Simulation summary

With HSE06 hybrid DFT, we obtain for the As interstitial in HfO2 [Pca21] (with the pure elements as reservoirs) (remark: a lower state may be missing; the guest may have taken a host atom's site; not checked against measurements) a ΔE_f(q = -3) with the Fermi energy at the VBM of 19.63 eV.
With r²SCAN with HSE06 band edges, we obtain for a Re-for-Zn substitution in wurtzite ZnO [P63mc] (in the growth that favours it most, with chemical potentials relative to the elements of 0 eV for Re and -0.82 eV for Zn) (remark: the defect may not keep this charge in a larger cell; an unsure finite-size correction; not checked against measurements) a ΔE_f(q = +5) with the Fermi energy at the VBM of -2.68 eV.
With r²SCAN with HSE06 band edges + a hydrogenic model with r²SCAN's band mass, we obtain for a Si-for-Ga substitution in CuAu-ordered Ga0.5Al0.5As (an ordered alloy, in the growth that favours it most, with chemical potentials relative to the elements of 0 eV for Si and -0.66 eV for Ga) (remark: not checked against measurements) a ΔE_f(q = 0) with the Fermi energy at the VBM of 1.29 eV.
Calculations on Sn on B's site in cubic BAs [F-43m] (in the growth that favours it most, with chemical potentials relative to the elements of -0.16 eV for Sn and -0.24 eV for B) with r²SCAN with HSE06 band edges (remark: not converged with the cell's size; not checked against measurements) yield a ΔE_f(q = +1) with the Fermi energy at the VBM of 2.77 eV and a ΔH_f (E_F = E_VBM + E_g/2) of 3.69 eV.
Calculations on Zn on Ga's site in zinc-blende GaSb [F-43m] (in the growth that favours it most, with chemical potentials relative to the elements of 0 eV for Zn and -0.3 eV for Ga) with r²SCAN+rVV10 with HSE06 band edges + a hydrogenic model with r²SCAN's band mass (remark: an unsure finite-size correction; not checked against measurements) yield a ΔE_f(q = 0) with the Fermi energy at the VBM of 0.29 eV.
Calculations on the Au interstitial in rocksalt MgO (with the pure elements as reservoirs) with HSE06 hybrid DFT (remark: a lower state may be missing; not checked against measurements) yield a ΔE_f(q = -1) with the Fermi energy at the VBM of 17.86 eV.
Calculations on a Ca-for-Si substitution in 3C-SiC (in the growth that favours it most, with chemical potentials relative to the elements of -0.63 eV for Ca and -0.56 eV for Si) with r²SCAN with HSE06 band edges (remark: not converged with the cell's size; not checked against measurements) yield a ΔE_f(q = +1) with the Fermi energy at the VBM of 5.26 eV, a ΔE_f(q = 0) with the Fermi energy at the VBM of 6.21 eV, a ΔE_f(q = -1) with the Fermi energy at the VBM of 7.65 eV, a ΔE_f(q = -2) with the Fermi energy at the VBM of 9.59 eV and a ΔH_f (E_F = E_VBM + E_g/2) of 6.21 eV.
With r²SCAN with HSE06 band edges + a polaron self-interaction correction, we obtain for a Hf-for-Zn substitution in zincblende ZnSe (in the growth that favours it most, with chemical potentials relative to the elements of -1.25 eV for Hf and 0 eV for Zn) (remark: not checked against measurements) a ΔE_f(q = +1) with the Fermi energy at the VBM of 0.54 eV.
With r²SCAN with HSE06 band edges, we obtain for a Sb-for-Al substitution in ordered Sc0.125Al0.875N [Cm] (an ordered alloy, on the 2a site with 4 N neighbours at a mean 1.91 Å, in the growth that favours it most, with chemical potentials relative to the elements of 0 eV for Sb and -2.23 eV for Al) (remark: the host itself is unstable; the chemical potentials are unsure; not checked against measurements) a ΔE_f(q = +2) with the Fermi energy at the VBM of -1.67 eV, a ΔE_f(q = +1) with the Fermi energy at the VBM of 1.25 eV, a ΔE_f(q = 0) with the Fermi energy at the VBM of 4.30 eV, a ΔE_f(q = -1) with the Fermi energy at the VBM of 8.56 eV, a ΔE_f(q = -2) with the Fermi energy at the VBM of 13.07 eV and a ΔE_f(q = -3) with the Fermi energy at the VBM of 18.62 eV.
Calculations on the Na interstitial in zincblende InSb [F-43m] (in the growth that favours it most, with chemical potentials relative to the elements of -0.75 eV for Na) with r²SCAN+rVV10 with HSE06 band edges + a hydrogenic model with r²SCAN's band mass (remark: an unsure finite-size correction; a lower state may be missing; not checked against measurements) yield a ΔE_f(q = 0) with the Fermi energy at the VBM of 0.23 eV.
With r²SCAN+rVV10 with HSE06 band edges, we obtain for a Sn-for-Se substitution in 2H-MoSe2 (in the growth that favours it most, with chemical potentials relative to the elements of 0 eV for Sn and -1.13 eV for Se) (remark: the defect may not keep this charge in a larger cell; not checked against measurements) a ΔE_f(q = +2) with the Fermi energy at the VBM of 2.14 eV.
With r²SCAN with HSE06 band edges, we obtain for the Na interstitial in zincblende GaAs [F-43m] (in the growth that favours it most, with chemical potentials relative to the elements of -0.61 eV for Na) (remark: a lower state may be missing; not checked against measurements) a ΔE_f(q = +1) with the Fermi energy at the VBM of 0.55 eV and a ΔH_f (E_F = E_VBM + E_g/2) of 1.23 eV.
With r²SCAN+rVV10 with HSE06 band edges, we obtain for a Ce-for-Mo substitution in molybdenite (MoS2) [P63/mmc] (in the growth that favours it most, with chemical potentials relative to the elements of -6.04 eV for Ce and -2.77 eV for Mo) (remark: a lower state may be missing; the defect may not keep this charge in a larger cell; not checked against measurements) a ΔE_f(q = +1) with the Fermi energy at the VBM of 4.84 eV.
Calculations on a Cu-for-Ge substitution in α-GeSe (in the growth that favours it most, with chemical potentials relative to the elements of -0.21 eV for Cu and 0 eV for Ge) with r²SCAN+rVV10 with HSE06 band edges (remark: not checked against measurements) yield a ΔE_f(q = -1) with the Fermi energy at the VBM of 1.12 eV, a ΔE_f(q = -2) with the Fermi energy at the VBM of 2.87 eV, a ΔE_f(q = -3) with the Fermi energy at the VBM of 3.93 eV and a ΔH_f (E_F = E_VBM + E_g/2) of 0.44 eV.
With HSE06 hybrid DFT, we obtain for Si on Te's site in trigonal Te [P3121] (with the pure elements as reservoirs) (remark: an unsure finite-size correction; not converged with the cell's size; not checked against measurements) a ΔE_f(q = 0) with the Fermi energy at the VBM of 1.43 eV.
Calculations on an As-for-O substitution in bixbyite In2O3 [Ia-3] (in the growth that favours it most, with chemical potentials relative to the elements of 0 eV for As and -2.57 eV for O) with r²SCAN with HSE06 band edges (remark: not checked against measurements) yield a ΔE_f(q = +2) with the Fermi energy at the VBM of -0.60 eV, a ΔE_f(q = +1) with the Fermi energy at the VBM of 0.98 eV and a ΔE_f(q = -1) with the Fermi energy at the VBM of 6.76 eV.